DFT results

Calculations on orthorhombic Sr-Ag compound SrAg [Cmcm, #63] with DFT (PBEsol) yield a resistivity ρ at 300 K of 11.4 μΩ·cm.

With r2SCAN meta-GGA, we obtain for monoclinic Sr-Cu-Sn compound SrCu2Sn2 [C2/m, #12] a resistivity ρ at 300 K of 19.2 μΩ·cm.

Calculations on TiSiS [P4/nmm] with DFT (PBEsol) yield a resistivity ρ at 300 K of 26.1 μΩ·cm.

With r2SCAN meta-GGA, we obtain for CaOsAsF [P4/nmm] a resistivity ρ at 300 K of 37.0 μΩ·cm.

With DFT (PBEsol), we obtain for rhombohedral lithium nickel silicide (Li3NiSi) [R3m, #160] a resistivity ρ at 300 K of 11.4 μΩ·cm.

With DFT (PBEsol), we obtain for Mg3Ti2B10 [P6/mmm] a resistivity ρ at 300 K of 8.1 μΩ·cm.

Calculations on tetragonal Ca-Cu compound Ca2Cu [I4/mmm, #139] with r2SCAN meta-GGA yield a resistivity ρ at 300 K of 14.7 μΩ·cm.

With r2SCAN meta-GGA, we obtain for orthorhombic potassium barium germanide (KBa3Ge4) [Imm2, #44] a resistivity ρ at 300 K of 131.3 μΩ·cm.

Calculations on tetragonal Th-Pa-Co-Sn compound ThPa3Co4Sn4 [I-42m, #121] with DFT (PBEsol) yield a resistivity ρ at 300 K of 189.9 μΩ·cm.

Calculations on tetragonal AsSbTh [P4/nmm, #129] with r2SCAN meta-GGA yield a resistivity ρ at 300 K of 16.2 μΩ·cm.

Calculations on tetragonal lithium palladium copper hydride (LiPd2CuH) [P4/mmm, #123] with r2SCAN meta-GGA yield a resistivity ρ at 300 K of 12.1 μΩ·cm.

With r2SCAN meta-GGA, we obtain for cubic Y-Mg-Hg-Cd compound YMgHgCd [F-43m, #216] a resistivity ρ at 300 K of 11.7 μΩ·cm.

Calculations on cubic strontium iridium germanide (Sr3Ir4Ge4) [I-43m, #217] with DFT (PBEsol) yield a resistivity ρ at 300 K of 130.8 μΩ·cm.

Calculations on LiCaCu2Sb2 [P-3m1] with r2SCAN meta-GGA yield a resistivity ρ at 300 K of 27.9 μΩ·cm.

Calculations on orthorhombic ytterbium tin germanide (YbSnGe) [Cmcm, #63] with r2SCAN meta-GGA yield a resistivity ρ at 300 K of 23.7 μΩ·cm.

Calculations on cubic calcium rhodium hydride (Ca4Rh3H12) [Im-3m, #229] with DFT (PBEsol) yield a resistivity ρ at 300 K of 3.9 μΩ·cm.

With DFT (PBEsol), we obtain for hexagonal titanium molybdenum carbide (TiMoC2) [P63/mmc, #194] a resistivity ρ at 300 K of 30.2 μΩ·cm.

With r2SCAN meta-GGA, we obtain for YbGa3 [Pm-3m] a resistivity ρ at 300 K of 13.3 μΩ·cm.

With r2SCAN meta-GGA, we obtain for tetragonal AsGeLaRu2 [I4mm, #107] a resistivity ρ at 300 K of 27.3 μΩ·cm.

Calculations on hexagonal Ti-Ir-Pd-Ga compound Ti3Ir2PdGa3 [P-62m, #189] with r2SCAN meta-GGA yield a resistivity ρ at 300 K of 163.7 μΩ·cm.

With DFT (PBEsol), we obtain for cubic Li-Pt-In compound LiPtIn2 [Fm-3m, #225] a resistivity ρ at 300 K of 10.8 μΩ·cm.

With r2SCAN meta-GGA, we obtain for hexagonal Li-Ni-Sn compound LiNi3Sn2 [P6/mmm, #191] a resistivity ρ at 300 K of 11.7 μΩ·cm.

Calculations on tetragonal thallium copper selenide (TlCu2Se2) [I4/mmm, #139] with DFT (PBEsol) yield a resistivity ρ at 300 K of 34.7 μΩ·cm.

With DFT (PBEsol), we obtain for ZrSiTe [P4/nmm] a resistivity ρ at 300 K of 22.1 μΩ·cm.

Calculations on Re3N [P-6m2] with DFT (PBEsol) yield a resistivity ρ at 300 K of 13.2 μΩ·cm.

With r2SCAN meta-GGA, we obtain for orthorhombic Ba-Zn compound BaZn5 [Cmcm, #63] a resistivity ρ at 300 K of 33.0 μΩ·cm.

Calculations on tetragonal Zr-Zn-Ga compound ZrZnGa2 [P4/mmm, #123] with DFT (PBEsol) yield a resistivity ρ at 300 K of 7.4 μΩ·cm.

Calculations on tetragonal calcium monohydride [P4/nmm, #129] with r2SCAN meta-GGA yield a resistivity ρ at 300 K of 11.2 μΩ·cm.

Calculations on hexagonal Ba-Pt-Be compound BaPt3Be2 [P6/mmm, #191] with r2SCAN meta-GGA yield a resistivity ρ at 300 K of 10.5 μΩ·cm.

Calculations on tetragonal ytterbium silver silicide (YbAg2Si2) [I4/mmm, #139] with r2SCAN meta-GGA yield a resistivity ρ at 300 K of 11.7 μΩ·cm.

With DFT (PBEsol), we obtain for cubic Y-Mg-Cd compound YMgCd2 [Fm-3m, #225] a resistivity ρ at 300 K of 11.3 μΩ·cm.

With r2SCAN meta-GGA, we obtain for rock-salt yttrium phosphide [Fm-3m, #225] a resistivity ρ at 300 K of 34.5 μΩ·cm.